r²SCAN predicts that an I atom occupying a Te lattice site (ITe) in Zr6RuTe2 (space group P31m) (1 in 6) has an average DOS within approximately ±0.4 eV of the Fermi level of 0.733 states/eV per atom.
r²SCAN+SOC predicts that an Au atom occupying a Pt lattice site (AuPt) (site 2 of 3) in Y2Pt4NiGa3 (space group C222) (1 in 12) has an average DOS within approximately ±0.4 eV of the Fermi level of 0.527 states/eV per atom.
PBEsol+D3(BJ) predicts that an Al atom occupying a Ga lattice site (AlGa) in SrMgZnGa2 (space group I-4m2) (25% Al) has an average DOS within approximately ±0.4 eV of the Fermi level of 0.424 states/eV per atom.
AM05 predicts that Ti4Ta2C5 (space group C2/m) has an average DOS within approximately ±0.4 eV of the Fermi level of 0.326 states/eV per atom.
SOGGA11 gives a neutral Cu self-interstitial (Cu_{i}) in BaCu2O3 (space group Cmmm) (36-atom cell) an average DOS within approximately ±0.4 eV of the Fermi level of 0.321 states/eV per atom.
LAK gives ZrNbMn4 (space group P-3m1) (remark: doubtful: the cells may be in different spin or electronic states, so their differences needn't come from the stated change) an average DOS within approximately ±0.4 eV of the Fermi level of 0.676 states/eV per atom.
r²SCAN predicts that a P atom occupying a Se lattice site (PSe) in a sheet of Nb2WS4Se2 (1 in 8) has an average DOS within approximately ±0.4 eV of the Fermi level of 0.496 states/eV per atom.
PBEsol predicts that a neutral Se vacancy (VSe) (3-fold site) in CrSn4Se8 (space group R-3m) (26-atom cell) has an average DOS within approximately ±0.4 eV of the Fermi level of 0.263 states/eV per atom, a spin polarization ratio near the Fermi energy of 14.61 %, a total spin magnetic moment of the cell of 4.133 Bohr magnetons and a largest single-site spin moment (m_max) of 2.459 Bohr magnetons.
PBEsol gives HfZr2N3 (space group P2_1/m) an average DOS within approximately ±0.4 eV of the Fermi level of 0.311 states/eV per atom, a G_VRH of 159.5 GPa, a VRH Young's modulus of 400.4 GPa, a ν (Hill average) of 0.256, a longitudinal acoustic velocity (polycrystalline average) of 7.128 km s⁻¹ and a S-wave velocity of the polycrystalline material of 4.085 km s⁻¹.
SOGGA predicts that Sn substituting for V (12-fold site) in LaVOSe2 (space group C2/m) (1 in 6) has an average DOS within approximately ±0.4 eV of the Fermi level of 0.500 states/eV per atom, a spin polarization ratio near the Fermi energy of 81.78 %, a total spin magnetic moment of the cell of 10.79 Bohr magnetons and a largest single-site spin moment (m_max) of 2.021 Bohr magnetons.
r²SCAN gives Au2Sn3 (space group P63/mmc) (remark: doubtful) an average DOS within approximately ±0.4 eV of the Fermi level of 0.374 states/eV per atom.
r²SCAN gives neutral Rh on the Y site (RhY) in YRh2Sn (space group P4/mmm) (32-atom cell) an average DOS within approximately ±0.4 eV of the Fermi level of 0.540 states/eV per atom.
rVV10 gives Mo3VTe8 (space group Imm2) an average DOS within approximately ±0.4 eV of the Fermi level of 0.396 states/eV per atom, a spin polarization ratio near the Fermi energy of -11.83 % and a largest single-site spin moment (m_max) of 0.697 Bohr magnetons.
MS-PBEl predicts that an Ag atom occupying a Pd lattice site (AgPd) in Pd2Sn4Sb (space group R-3m) (1 in 8) has an average DOS within approximately ±0.4 eV of the Fermi level of 0.448 states/eV per atom.
r²SCAN gives a neutral Ti vacancy (VTi) (site 2 of 6) in Ti4O (space group Pmmm) (30-atom cell) (remark: doubtful: the average over energy may be far from the value at the Fermi level itself, and can even change the other way) an average DOS within approximately ±0.4 eV of the Fermi level of 0.750 states/eV per atom.
r²SCAN predicts that Sb substituting for Zr (6-fold site) in hexagonal ZrO (space group P-62m) (5.56% Sb) has an average DOS within approximately ±0.4 eV of the Fermi level of 0.106 states/eV per atom.
optPBE-vdW gives a Co atom occupying a Pt lattice site (CoPt) (4-fold site) in Sr2Pt3ZnGe4 (space group P-4m2) (16.7% Co) an average DOS within approximately ±0.4 eV of the Fermi level of 0.517 states/eV per atom.
LDA gives a neutral W vacancy (site 1 of 2) in W2Ru3Co3 (space group P-6m2) (24-atom cell) an average DOS within approximately ±0.4 eV of the Fermi level of 1.265 states/eV per atom, a total spin magnetic moment of the cell of 0.012 Bohr magnetons and a largest single-site spin moment (m_max) of 0.002 Bohr magnetons.
LDA gives Ru3CoAl4 (space group P4/mmm) an average DOS within approximately ±0.4 eV of the Fermi level of 0.705 states/eV per atom.
PBEsol gives a Pt atom occupying a Co lattice site (Pt_{Co}) in L12 VCo3 (1 in 24) an average DOS within approximately ±0.4 eV of the Fermi level of 0.970 states/eV per atom.
PBEsol gives a Co atom occupying a Pt lattice site (CoPt) in Y2PtSi3 (space group P6/mmm) (1 in 4) an average DOS within approximately ±0.4 eV of the Fermi level of 0.373 states/eV per atom.
LDA predicts that neutral Au on the Pd site (AuPd) in ScPdAuZn (space group F-43m) (32-atom cell) has an average DOS within approximately ±0.4 eV of the Fermi level of 0.484 states/eV per atom.
PBEsol+SOC gives ScHfCoZn (space group P4mm) an average DOS within approximately ±0.4 eV of the Fermi level of 0.767 states/eV per atom and a largest magnitude of the atomic orbital moment μ_L of 0.024 Bohr magnetons.
optB88-vdW gives In substituting for Al (5-fold site) in Ti2CoCu3Al2 (space group Pm) (12.5% In) an average DOS within approximately ±0.4 eV of the Fermi level of 0.711 states/eV per atom.
r²SCAN+SOC predicts that Sr5CaZn6 (space group C2/m) has an average DOS within approximately ±0.4 eV of the Fermi level of 0.678 states/eV per atom.
HSE06 predicts that Hf4CuGaC2 (space group P-6m2) has an average DOS within approximately ±0.4 eV of the Fermi level of 0.397 states/eV per atom.
PBEsol gives a Fe atom occupying a W lattice site (FeW) in D019 WIr3 (1 in 6) an average DOS within approximately ±0.4 eV of the Fermi level of 0.558 states/eV per atom, a spin polarization ratio near the Fermi energy of 1.84 %, a total spin magnetic moment of the cell of 4.314 Bohr magnetons and a largest single-site spin moment (m_max) of 3.075 Bohr magnetons.
PBEsol predicts that HfTaRu2 (space group Fm-3m) has an average DOS within approximately ±0.4 eV of the Fermi level of 0.925 states/eV per atom.
r²SCAN+D3(BJ) gives F substituting for O in LaTiO3 (space group R-3c) (1 in 18) an average DOS within approximately ±0.4 eV of the Fermi level of 0.553 states/eV per atom.
HSE06 gives a neutral Zr vacancy in Zr2RhNiCu2In2 (space group P-4m2) (32-atom cell) an average DOS within approximately ±0.4 eV of the Fermi level of 0.474 states/eV per atom.
rMS-RPBEl gives an Al atom occupying a Zn lattice site (AlZn) (next to 3 Au and 9 Zn) in AuZn5 (space group P-62m) (20% Al) an average DOS within approximately ±0.4 eV of the Fermi level of 0.178 states/eV per atom.
mBEEF predicts that a neutral Mg-on-In antisite in SrMg5In2 (space group Immm) (24-atom cell) has an average DOS within approximately ±0.4 eV of the Fermi level of 0.392 states/eV per atom.